Computed values

[PW6B95-D3(BJ)//ωB97X-D3(BJ)] reactant complex of the gas-phase reaction HfCpCl3 + Si(NH2)(OSiH3)3 → Hf(NHSi(OSiH3)3)CpCl2 + HCl, singlet; second reactant: a molecular model of an amino group on oxide; surface modeled: silicon oxynitride (remark: not checked against measurements): relative enthalpy at 298 K (vs. separated reactants) = -107.1 kJ mol⁻¹
[LDA on rescaled PBEsol geometries] cubic Cu in Fm-3m, surface step with line direction [1-10] on the (110) plane, no reconstruction, monolayer-high, from the (7 7 -1) vicinal surface with 12.5 Å wide terraces (remark: the same calculation in r2SCAN+rVV10 missed its lab check; not converged with the slab's thickness or the k-mesh): ledge formation energy per edge repeat unit = 8 meV, step energy per unit length = 3.0 meV/Å